When Pm-3m Sr3SnO(100) on Fm-3m Cu(100) is calculated with r²SCAN+rVV10, the work of separation is 1.83 J/m², the shortest distance across is 2.85 Å and the contact potential is -1.25 eV.